DFT results

tetragonal Al1 In2 Zr1 in I4/mmm, tetragonal, (100) facet, 10.3 Å film by DFT (LDA) (remark: doubtful) -> mean density of states in a window of roughly ±0.2 eV centred on E_F 0.637 states/eV per atom
Ni6BSn2 in Fm-3m, (111) surface, 13.0 Å film by DFT-PBEsol -> mean density of states in a window of roughly ±0.2 eV centred on E_F 0.685 states/eV per atom
Ta2Mo in P-3m1 by hybrid DFT (HSE06) -> mean density of states in a window of roughly ±0.2 eV centred on E_F 0.836 states/eV per atom
hexagonal Ba1 P1 Pd1 in P-6m2, hexagonal by hybrid DFT (HSE06) -> mean density of states in a window of roughly ±0.2 eV centred on E_F 0.291 states/eV per atom, average v_F 8.126 10⁵ m/s
orthorhombic Ag1 Pt1 in Pmmn, orthorhombic, (010) facet, 9.4 Å film by DFT (LDA) (remark: doubtful: the cells may differ in a second way, such as a distortion that only some of them made, so their differences needn't come from the stated change) -> mean density of states in a window of roughly ±0.2 eV centred on E_F 0.602 states/eV per atom
tetragonal Ag1 Co1 Cu4 in P4mm, tetragonal, (110) facet, 3.7 Å film by r2SCAN+rVV10 -> mean density of states in a window of roughly ±0.2 eV centred on E_F 0.417 states/eV per atom, max. atomic spin moment m_s 2.070 Bohr magnetons
Pt2 Si3 Ta1, (010) thin film, about 9 Å thick (on the ordered crystal's own axes) by DFT (LDA) -> mean density of states in a window of roughly ±0.2 eV centred on E_F 0.423 states/eV per atom
tetragonal N5 Sc4 Ti1 in I4/mmm, tetragonal by HSEsol -> mean density of states in a window of roughly ±0.2 eV centred on E_F 0.122 states/eV per atom